Computed values

tetragonal Hf<sub>3</sub>Fe<sub>2</sub>Ni [P4/mmm] by HSE06 hybrid DFT -> bulk modulus 169 GPa